[ωB97M-V/SMD//B3LYP-D4] aqueous Si-N scission with HF2⁻ as the etching species (Si(NH2)3-NHBH2 cluster for SiBN), with 3 extra explicit water molecules and 1 M etchant, via an associative route (remark: this method missed its lab check): electronic energy of the first transition state relative to the separated reactants (Si-F forms and H transfer) = -11.2 kJ/mol, electronic energy of the intermediate relative to the separated reactants (adduct) = -20.8 kJ/mol, electronic energy of the second transition state relative to the separated reactants (Si-N breaks and H transfer) = 0.9 kJ/mol
[CCSD(T)//ωB97X-D3(BJ)] the gas-phase protolysis W(OH)3Cl3 + H2O → W(OH)4Cl2 + HCl (remark: the same calculation in ωB97M-V missed its lab check on transition metals' reaction enthalpies): reaction enthalpy at 298 K = -7.1 kJ/mol
[HSE06] a Si vacancy near the interface of ZrO2/SiO2 on Si(001), 7.2 Å into the Si from interface 1, the upper (001) face of Si against SiO2, at a site bonded to 4 Si (remark: one site in one model; a nearby site is lower; a lower state of another sort isn't counted; the defect moves or rebonds away from this site; this method missed its lab check; includes rebonding): vertical level above valence band of Si (charge 0 to -1) = 0.98 eV, relaxation energy after the vertical transition (charge 0 to -1) = 0.46 eV, vertical level above valence band of Si (charge -1 to 0) = 0.34 eV, relaxation energy after the vertical transition (charge -1 to 0) = 0.18 eV, mass-weighted displacement ΔQ between the charge states (0/-1) = 9.9 amu^½ Å
[r2SCAN+rVV10] atomic N adsorbed on fluorinated MgO(111), with 13.1 bridging F per nm², coverage 1.09 per nm²: shortest nonbonded distance from adsorbate N to surface Mg = 3.57 Å
[RPBE//r2SCAN+rVV10] clean mixed-dimer GaP(001)-(2×4) surface, neutral As atom on P's site, 2.36 nm² supercell (remark: r2SCAN+rVV10 missed its lab check): segregation energy from the seventh atomic layer to the top atomic layer (negative if favourable) = -0.38 eV, segregation energy from the seventh atomic layer to the third atomic layer (negative if favourable) = -0.15 eV, segregation energy from the seventh atomic layer to the fifth atomic layer (negative if favourable) = -0.05 eV
[rev-vdW-DF2] decomposition of HCl* to Cl* and H* on the (011) surface of IrSi indexed with b < a < c, Si-terminated and precovered with 12.7 F per nm², supercell area of 1.57 nm² (remark: this method missed its lab check on clean surfaces' barriers; the layer has a lower arrangement that the search missed; the surface itself rearranges; counts from the reactant's rearranged layer; the search may have missed a lower arrangement of the layer; may include a further rebuilding of the surface; the layer is metastable; any barrier to entering the layer is left out; only an estimate, as no saddle converged; the top lies below the separated reactants or products): energy of the transition state relative to the gas-phase reactant = -0.18 eV
[r2SCAN] Sn diffusion along the Σ9 (221)[1-10] symmetric tilt grain boundary in fcc Rh (remark: this method missed its lab check): energy of the substitutional Sn above the most stable state of Sn there = 0.00 eV, energy of the pair of substitutional Sn and a vacancy on Rh sites above the most stable state of Sn there = 0.50 eV, energy of the Sn interstitial or interstitialcy above the most stable state of Sn there = 1.87 eV
[rev-vdW-DF2] silicon (100)-(2×1) surface with one NH2 group and one hydrogen atom per dimer and the groups lined up on one side of the row, band of the Si-N stretch of NH2 bonded to Si (2 modes per cell) at the reacting site after the step N-H* + HfCl4 → N-HfCl3* + HCl, 1.2 nm² surface cell (remark: the product may have lower forms): harmonic wavenumber (intensity-weighted mean) = 775 cm-1
[HSE06 on r2SCAN geometries] amorphous In-Ga-Zn-O (In:Ga:Zn = 2:3:1), H atom (neighbours Ga at 1.61 Å (which has 3 O), In at 2.08 Å (5 O); nearest O at 2.65 and 2.67 Å) at an O vacancy with one H 3.3 Å away (charge 0; as H on metal; the missing O was bonded to 2 In, 1 Ga and 1 Zn; the metals nearest to the vacant site are In at 1.9 Å, In at 2.0 Å, In at 2.6 Å, In at 2.8 Å and Ga at 3.4 Å) (remark: not checked against measurements; a learned potential made the glass; this form is never the stable one in HSE06): isotropic ¹H hyperfine coupling = 8.6 MHz, principal ¹H hyperfine value (smallest in size) = 7.1 MHz, principal ¹H hyperfine value (middle in size) = 7.6 MHz, principal ¹H hyperfine value (largest in size) = 11.0 MHz
[r2SCAN+rVV10] shorted metal-ferroelectric-metal structure of Pca2_1 Hf0.5Zr0.5O2(001) with O-terminated RuO2(100) as top and bottom electrodes, 8 cation planes thick, ordered alloy, rutile RuO2 strained to fit the film, abrupt single-domain model, polarization counted from cubic fluorite, with 1/2 N added for each outermost cation at its top interface, polarized toward the top interface, at the interface that the polarization points away from (remark: not checked against measurements): distance from the film's outermost cations to the electrode's first plane = 1.72 Å, buckling of the electrode's first plane = 0.35 Å, Bader charge of the nearer half of the electrode = -0.52 e/nm², mean Bader charge of the film's outermost O = -1.01 e, greatest height of the film's O beyond its outermost cations = 1.57 Å
[PBEsol] Bi_2 on unpassivated Ge(100) p(2×2) (buckled-dimer reconstruction), lowest total energy among the structures sampled, no cluster-surface reaction (remark: the same calculation in r2SCAN+rVV10 missed its lab check; may include a change of the surface itself): binding energy per atom against isolated adatoms (positive if bound) = 0.64 eV, energy to detach one atom as an isolated adatom = 1.27 eV
[HSE06] near-interface Si dangling bond (three Si–C back bonds) in Al2O3/4H-SiC(0001) after Cl addition, 0.9 Å from the Al2O3/4H-SiC(0001) Si-face interface (interface 1), on the 4H-SiC side (remark: one site in one model; the site was built around H, so may be tight; a lower structure may be missing; not checked against measurements): passivation reaction energy (negative if exothermic) exchanging atoms with Cl2 molecules (Fermi level at mid-gap of 4H-SiC) = -1.28 eV, passivation reaction energy (negative if exothermic) from HCl, releasing 1/2 H2 (Fermi level at mid-gap of 4H-SiC) = -0.30 eV
[r2SCAN+rVV10] Pca2_1 Hf0.5Zr0.5O2(111) ferroelectric capacitor with Ir(111) electrodes under short-circuit boundary conditions, 6 cation planes thick, ordered alloy, fcc Ir strained to fit the film, abrupt single-domain model, polarization counted from cubic fluorite, with 1/2 F added for each outermost cation at its top interface, polarized away from the top interface (remark: not checked against measurements): shift of the top interface's electron barrier from the stoichiometric interface's = 0.21 eV
[optB86b-vdW] an antiparallel bilayer of PtS2 sliding from AbC AcB to AbC BaC stacking, under a vertical pressure of 8 GPa, sites lettered from the bottom, anions in capitals (remark: not checked against measurements; this method probably binds layers somewhat too strongly): sliding barrier = 82.00 meV per unit cell, sliding barrier per area = 7.539 meV/Å²
[rev-vdW-DF2] SiH2Cl2 adsorbed on Si-terminated NbSi2(10-12) precovered with 9.1 Cl per nm², 1.53 nm² cell (remark: this method missed its lab check on clean surfaces; the surface itself rearranges; the layer rearranges into a lower form than its reference; an adsorbed state may be short-lived; it may split as it lands; the layer has a lower arrangement that the search missed; the search may have missed a lower arrangement of the layer; may include a further rebuilding of the surface; it binds differently on the clean surface): change in adsorption energy from the clean surface (positive if weaker) = 0.58 eV
[DD-PBE0] single F-for-O substitution in amorphous-phase InGaZnO4, threefold O site in the pristine host with Ga at 1.83 Å and Zn at 1.93 and 1.96 Å, EF = EC, ½F2 and ½O2 as references (remark: a learned potential made the glass; not checked against measurements; one site in one model; includes a lasting rearrangement of the glass): formation energy (charge +1) = -1.02 eV
[RPBE//r2SCAN+rVV10] amorphous SiO2 with 1.4 × 10¹⁴ free OH groups/cm², etch step (*O)2Si(OH)2 + H2O(g) → (*O)Si(OH)3 + *OH (H2O breaking the Si-O back bond, with a neighbouring group of the surface as the proton's relay; once the site has reacted with 1 H2O), reacting Si initially has O nearest neighbors at 1.61, 1.62, 1.63 and 1.63 Å and loses its bond to the one at 1.63 Å, 1.45 nm² cell (remark: r2SCAN+rVV10 missed its lab check on barriers; one patch of a glass that a learned potential made; one site of one small amorphous model; the surface is metastable, as it has a lower form): activation barrier (from the adsorbed state) = 2.15 eV, transition-state energy (relative to the separated reactants) = 2.14 eV, reverse barrier = 1.90 eV
[r2SCAN+rVV10] clean GaN(10-10) surface under −1.5% in-plane strain, reaction NH3(g) → NH2* + H* (dissociative adsorption; NH2 goes to the Ga atom and H to the N atom) at two bonded surface atoms (bare Ga and bare N), 1.28 nm² supercell (remark: not checked against measurements; a state may be no true minimum): reaction energy (from the separated reactants to the product) = -2.00 eV
[DD-r2SCAN] rutile germanium(IV) oxide (space group P42/mnm), vanadium at the Ge position, lowest-energy configuration for each charge state (remark: the supercell may bias an open shell's anisotropy; not checked against measurements): slope of the formation energy with tensile biaxial strain in the (001) plane (charge 0) = -6 meV/%, slope of the formation energy with tensile strain under uniaxial stress along [100] (charge 0) = -2 meV/%
[harmonic transition-state theory on optB88-vdW//rev-vdW-DF2] elementary step SiH2I2* → SiH2I* + I* on CoSi(100) (Co/Si termination) precovered with 1.9 cyclopentadienyl (Cp) per nm², supercell area of 1.56 nm² (remark: the same calculation in rev-vdW-DF2 missed its lab check on clean surfaces' barriers; it may split as it lands; the barrier may be too high, as the path starts above the reactants' lowest state): log10 of the forward rate constant in s⁻¹ (200 °C) = 5.8, log10 of the forward rate constant in s⁻¹ (300 °C) = 7.0, log10 of the forward rate constant in s⁻¹ (400 °C) = 7.8
[RPBE//rev-vdW-DF2] the reaction (CH3)2NNH2* → N(CH3)2* + NH2* on Mo(110) precovered with 2.3 acac per nm², 1.75 nm² cell, acac: acetylacetonate (remark: the layer has a lower arrangement that the search missed; the clean surface's cell may differ in width): energy of the transition state less that on the clean surface, both relative to the gas = 1.37 eV
[LC-ωPBE-D3(BJ)/SMD//B3LYP-D4 with no outer waters] aqueous conversion of [MoO2(C7H4O3)(OH)(H2O)]⁻ (distorted octahedral, singlet, ligand bound by 1 carboxyl O and 1 phenolic O) to [MoO3(C7H5O3)]⁻ (tetrahedral, singlet, ligand bound by 1 carboxyl O, protonated at phenolic O), balanced by liquid water; ligand, in any protonation state: salicylate (remark: not checked against measurements): standard Gibbs energy change at 25 °C = -6.6 kJ/mol
[rev-vdW-DF2] unmodified platinum (111), ordered monolayer of the alcohol C18H38O (R-OH → RO* + ½ H2, R = octadecyl), coverage 5 molecules nm⁻², 1 per surface cell (remark: this kind of calculation missed its lab check; such tilts were far too large): tilt of the tails from the surface normal = 33 degrees
[optB86b-vdW on r2SCAN geometries] trigonal Ni2Al3 (space group P-3m1), vanadium diffusing by the vacancy mechanism, on the Al sublattice, in a pair with one Al vacancy (remark: not checked against measurements): solute-vacancy binding energy (positive if they attract) = 0.14 eV
[harmonic transition-state theory on r2SCAN+rVV10//rev-vdW-DF2] the reaction acac* + H2O* → Hacac* + OH* on Cu(111), Hacac: acetylacetone (enol), acac: acetylacetonate (remark: the same calculation in rev-vdW-DF2 missed its lab check on barriers): log10 of the backward rate constant in s⁻¹ (300 °C, per site at unit coverages) = 11.9
[HSE06] sinoite (disilicon dinitride oxide), pair made of P at the Si position and C at the N position, lowest-energy configuration for each charge state (remark: the supercell may bias an open shell's anisotropy; its two charges lie on unlike sites or axes; not checked against measurements): transition level above the valence band top at a hydrostatic volume change of -1.5% (+1/0) = 1.423 eV, transition level above the valence band top at a hydrostatic volume change of +1.5% (+1/0) = 1.390 eV, transition level above the valence band top at -2% biaxial strain in the (001) plane (+1/0) = 1.499 eV, transition level above the valence band top at +2% biaxial strain in the (001) plane (+1/0) = 1.388 eV, transition level above the valence band top at -1% strain under uniaxial stress along [100] (+1/0) = 1.427 eV, transition level above the valence band top at +1% strain under uniaxial stress along [100] (+1/0) = 1.377 eV
[LC-ωPBE-D3(BJ)/SMD//B3LYP-D4] the aqueous cleavage of the Sc-O bond of Sc(OH)2(H2O)-OSi(OH)3 (a cluster model of a silicate of Sc) by HF with H3O⁺, 3 further explicit waters, etchant at 1 mol/L, its parts already together, a path on which the metal first binds the new group (remark: this method missed its lab check; the change with temperature is unreliable; the metal has fewer neighbors than in many solids, so may react far more easily than its film; the metal may hold too few waters; ωB97M-V's barriers on metals are below measured ones; forms with a further bridge, which can be much lower, were left out): log10 of the Eyring rate per bond in s⁻¹ (80 °C, 1 mol/L of preassociated etchant) = 5.0
[rev-vdW-DF2] elementary reaction MoCl5(ads) + SiI3(ads) → MoCl4(ads) + SiClI3(ads) on Mo/Si-terminated tetr-MoSi2(110) (remark: this method puts whole depositions too far uphill): reaction energy (each species adsorbed separately) = -0.01 eV
[r2SCAN molecular dynamics] BN (space group F-43m), recoiling B atom, bonded to 4 N, 184-atom cell at 0 K, kicked along [-1 0.15 0.55], 46° from pointing at a bonded neighbour, on a line that passes 0.7 Å from the N atom 2.9 Å ahead, one trajectory after a recoil of 97.2 eV: kinetic energy of the struck atom (at 23.05 fs) = 1.72 eV, kinetic energy of the struck atom (at 34.42 fs) = 0.65 eV, kinetic energy of the struck atom (at 51.45 fs) = 0.84 eV, kinetic energy of the struck atom (at 76.62 fs) = 0.06 eV, kinetic energy of the struck atom (at 114.61 fs) = 0.66 eV, kinetic energy of the struck atom (at 172.57 fs) = 0.78 eV
[PBEsol ΔSCF on r2SCAN+rVV10 geometries] clean (-111)-oriented monoclinic HfO2 surface, C atom (bonded to 2 C and F; one of 2 alike) of intact adsorbed hexafluorobutadiene, adsorbed at a surface density of 0.76 × 10¹⁴ per cm² (remark: not checked against measurements; at best metastable, as a reacted form is lower): core-level C 1s binding-energy shift (relative to C bonded to 2 C and F in gaseous C4F6) = -1.84 eV
[HSE06] nitrogen vacancy near the Si3N4/GaN(1-100) interface, 3.4 Å inside the GaN layer from interface no. 2, 4-fold Ga coordination (remark: one site in one model; this method missed its lab check): transition level above valence band of GaN (+1/0) = 2.85 eV, transition level below conduction band of GaN (+1/0) = 0.36 eV, transition level above valence band of amorphous Si3N4 (+1/0) = 1.86 eV, transition level below conduction band of amorphous Si3N4 (+1/0) = 2.58 eV, transition level above valence band of GaN (0/-1) = 2.96 eV, transition level below conduction band of GaN (0/-1) = 0.25 eV
[HSE06] wurtzite zinc monoxide, Ru at the Zn position, total spin moment of 5 μB in the +1 charge state and 4 μB in the 0 charge state: transition level above valence band (+1/0) = 2.22 eV, transition level below conduction band (+1/0) = 0.33 eV